{"compound": "ordered AlSe0.5S0.5", "system": "2D slab", "method": "PBEsol", "calculated largest Eg near the Fermi energy [eV]": 1.996, "calculated gap between the highest occupied and lowest unoccupied levels [eV]": 1.996}
{"compound": "InN2Y", "space_group": "P4/nmm", "method": "PBE", "calculated largest Eg near the Fermi energy [eV]": 0.740, "calculated gap between the highest occupied and lowest unoccupied levels [eV]": 0.740}
{"compound": "ordered Ge0.125Si0.875", "space_group": "P2_1/m", "system": "Ga atom occupying a Si lattice site (site 4 of 7), 1 out of 28", "method": "r2SCAN", "calculated largest Eg near the Fermi energy [eV]": 0.499, "calculated gap between the highest occupied and lowest unoccupied levels [eV]": 0.000}
{"compound": "AsIn3P2", "space_group": "I-4m2", "system": "neutral vacancy on the As sublattice, 30 atoms per supercell", "method": "r2SCAN", "calculated largest Eg near the Fermi energy [eV]": 0.373, "calculated gap between the highest occupied and lowest unoccupied levels [eV]": 0.000}
{"compound": "Al2As5Ga2In", "space_group": "R3m", "method": "PBEsol", "calculated largest Eg near the Fermi energy [eV]": 0.381, "calculated gap between the highest occupied and lowest unoccupied levels [eV]": 0.381}
{"compound": "Mg3CdS4", "space_group": "Pm-3m", "system": "neutral S interstitial, 32-atom cell", "method": "HSE06@PBE", "calculated largest Eg near the Fermi energy [eV]": 1.412, "calculated gap between the highest occupied and lowest unoccupied levels [eV]": 1.412}
{"compound": "CaCsH3", "space_group": "R-3m", "system": "neutral vacancy on the Cs sublattice, 45-atom supercell, -1% in-plane biaxial strain, (111)-oriented in the ordered crystal's frame", "method": "HSE06", "calculated largest Eg near the Fermi energy [eV]": 4.122, "calculated gap between the highest occupied and lowest unoccupied levels [eV]": 0.000, "max. atomic spin moment ms [μB]": 0.026}
{"compound": "Ag2O", "space_group": "Cmme", "system": "Pb atom occupying an Ag lattice site (site 1 of 2), +1.6% (110) epitaxial strain, dopant fraction 1/16", "method": "mBJ", "calculated largest Eg near the Fermi energy [eV]": 1.038, "calculated gap between the highest occupied and lowest unoccupied levels [eV]": 0.000, "lab value": "Ag2O (Pn-3m): band gap 1.46 eV (p-type)"}
{"compound": "BaO9Sr2Ti3", "space_group": "P-3m1", "system": "neutral vacancy on the Sr sublattice, 30 atoms per supercell", "method": "r2SCAN", "calculated largest Eg near the Fermi energy [eV]": 2.366, "calculated gap between the highest occupied and lowest unoccupied levels [eV]": 0.000}
{"compound": "1T-HfS2", "space_group": "P-3m1", "system": "Br atom occupying a S lattice site, -3% (0001) epitaxial strain, dopant fraction 1/18", "method": "LDA", "calculated largest Eg near the Fermi energy [eV]": 0.566, "calculated gap between the highest occupied and lowest unoccupied levels [eV]": 0.000, "lab value": "undoped HfS2 (P-3m1): band gap 2.0 eV (indirect)"}
{"compound": "ordered Mg0.5Zn0.5O", "space_group": "P3m1", "method": "HSE06", "calculated largest Eg near the Fermi energy [eV]": 3.346, "calculated gap between the highest occupied and lowest unoccupied levels [eV]": 3.346, "lab value": "Mg0.5Zn0.5O (alloy): band gap 4.5 eV (film, metastable solid solution)"}
{"compound": "BiSb5Se3Te6", "space_group": "Cm", "system": "neutral vacancy on the Te sublattice (site 5 of 6), 45 atoms per supercell", "method": "r2SCAN+D3(BJ)", "calculated largest Eg near the Fermi energy [eV]": 0.351, "calculated gap between the highest occupied and lowest unoccupied levels [eV]": 0.351}